DFT results

We ran PET-OMAD-S+D3(BJ) (machine-learned potential) on orthorhombic In2GaAs3 (Imm2) and found that its lowest zone-center optical phonon frequency (negative if imaginary) is 47.11 1/cm.

When SiSn (Pmma) (-3% uniaxial strain along [010]) is calculated with WC (remark: doubtful: the k-mesh, or the interpolation on it, may be too coarse), the lowest zone-center optical phonon frequency (negative if imaginary) is -36.25 1/cm.

We ran DFT (PBEsol) on trigonal titanium dioxide (P3221) and found that its lowest zone-center optical phonon frequency (negative if imaginary) is 19.97 1/cm, its relative permittivity εr (electronic contribution, averaged over directions) is 3.664, its polarization-averaged long-wavelength refractive index is 1.914 and its linear birefringence (e-ray index minus o-ray index) is 0.036. Experiment gives TiO2 (anatase, I41/amd) a refractive index of 2.6 (at 589 nm, natural mineral). Experiment gives TiO2 (rutile, P42/mnm) an electronic permittivity of 7.37 (weighted mean over directions) and a size of the birefringence of 0.287 (visible).

We ran r2SCAN+D4 on Ga3AlP2As2 (Cm) and found that its lowest zone-center optical phonon frequency (negative if imaginary) is 69.94 1/cm, its relative permittivity εr (electronic contribution, averaged over directions) is 9.580 and its polarization-averaged long-wavelength refractive index is 3.095.